Simulation summary

At the r2SCAN+rVV10 level, C18H13Cl2N3OS (P-1) shows a minimum C–H interatomic distance of 1.07 angstrom, a minimum C–N interatomic distance of 1.29 angstrom, a minimum C–O interatomic distance of 1.35 angstrom, a nearest-neighbour N–N distance of 1.35 angstrom, a nearest-neighbour C–C distance of 1.38 angstrom and a minimum C–Cl interatomic distance of 1.72 angstrom.
According to r2SCAN meta-GGA, Pd8Zn2Se (P4/mmm) has a minimum Pd–Se interatomic distance of 2.55 angstrom, a minimum Pd–Zn interatomic distance of 2.73 angstrom and a nearest-neighbour Pd–Pd distance of 2.74 angstrom.